First-principles data

Within r2SCAN, an O atom (bonded to 3 Ga; 2.49 Å from the defect) at interstitial H (charge -1; as H on metal; nearest metals In at 1.8 Å, In at 2.2 Å, In at 2.5 Å, Ga at 3.0 Å and Ga at 3.2 Å) in a-InGaO (In:Ga = 1:1) (remark: not checked against measurements; a learned potential made the glass; usually not the lowest form at this charge; without the cell's charged background, about 0.2 eV higher per unit of positive charge; with the core hole its sign may differ) is found to have an initial-state O 1s core-level shift (CLS) from the mean O binding energy in the defect-free film of -0.01 eV and an initial-state oxygen 1s core-electron binding energy minus that of the same atom without the defect of -0.17 eV.

An O atom (bonded to 3 In and 1 Ga; 3.37 Å from the defect) at an O vacancy holding two H (charge +2; as one H on metal and a hydroxyl; the missing O was bonded to 4 In; nearest metals In at 2.1 Å, In at 2.3 Å, In at 2.5 Å, In at 2.6 Å and Ga at 3.3 Å) in amorphous In-Ga-Zn oxide (In:Ga:Zn = 4:1:1) was studied in r2SCAN (remark: not checked against measurements; a learned potential made the glass; without the cell's charged background, about 0.2 eV higher per unit of positive charge; with the core hole its sign may differ), where its initial-state O 1s core-level shift (CLS) from the mean O binding energy in the defect-free film equals 0.56 eV and its initial-state oxygen 1s core-electron binding energy minus that of the same atom without the defect equals 0.07 eV.

An O atom (bonded to 1 In, 1 Ga and 1 Zn; 3.24 Å from the defect) at an O vacancy holding one H (charge +1; as H on metal; the missing O was bonded to 1 In, 2 Ga and 1 Zn; nearest metals Ga at 1.8 Å, In at 2.0 Å, Ga at 2.6 Å, Zn at 3.1 Å and Ga at 3.2 Å) in amorphous InGaZnO_x (In/Ga/Zn molar ratio 3/2/1) was studied in r2SCAN (remark: not checked against measurements; a learned potential made the glass; without the cell's charged background, about 0.2 eV higher per unit of positive charge; with the core hole its sign may differ), where its initial-state O 1s core-level shift (CLS) from the mean O binding energy in the defect-free film equals -0.20 eV and its initial-state oxygen 1s core-electron binding energy minus that of the same atom without the defect equals 0.17 eV.

An O atom (bonded to 3 Ga; to 3 Ga and 1 Zn without the defect; 3.88 Å from the defect) at interstitial H (charge +1; as a hydroxyl; nearest metals Ga at 2.4 Å, In at 2.5 Å, Ga at 2.5 Å, Ga at 2.8 Å and Ga at 3.0 Å) in amorphous InGaZnO_x (In/Ga/Zn molar ratio 2/3/1) was studied in r2SCAN (remark: not checked against measurements; a learned potential made the glass; includes a lasting rearrangement of the glass; without the cell's charged background, about 0.2 eV higher per unit of positive charge; with the core hole its sign may differ), where its initial-state O 1s core-level shift (CLS) from the mean O binding energy in the defect-free film equals 0.17 eV and its initial-state oxygen 1s core-electron binding energy minus that of the same atom without the defect equals -0.14 eV.